{"formula": "4H-silicon carbide", "case": "barium replacing carbon (Ba_C), 4H polytype, hexagonal (h) C site, charge +2, 2 unpaired electrons", "xc": "HSE06", "remark": "from a small supercell, whose images affect the defect strongly", "barium–silicon distance for the 4 closest silicon neighbors [Å]": 2.72, "spring constant along the Ba–Si axis for each of the 4 nearest Si atoms [eV/Å²]": 7.7}